formula; system; theory; remark; result
low quartz (SiO2); pair made of a substitutional S impurity at the O site and a substitutional Sn impurity at the Si site (SO–SnSi), overall spin moment 0 μB when the defect charge is 0, 1 μB when it is -1; HSE06 + one-dimensional multiphonon theory; "one vibration describes it poorly; near or past the s-wave limit, so it only shows fast capture; such values missed their lab check badly, and real capture can be far faster"; "direct multiphonon electron capture cross-section at room temperature, charge state 0 2e-13 cm²; direct multiphonon electron capture cross-section at 150 K, charge state 0 2.9e-13 cm²; direct multiphonon electron capture cross-section at 450 K, charge state 0 1.5e-13 cm²; Cn (300 K, direct multiphonon capture, defect charge q = 0 before capture) 3.3e-06 cm³/s; activation energy of the electron capture cross-section near 300 K, charge state 0 -0.02 eV"
rhombohedral LaAlO3; vacant O site (VO), overall spin moment 1 μB when the defect charge is +1, 0 μB when it is 0; HISS + one-dimensional multiphonon theory with HSE06 coupling; such values missed their lab check badly, and real capture can be far faster; direct multiphonon electron capture cross-section at room temperature, charge state +1 2.5e-14 cm²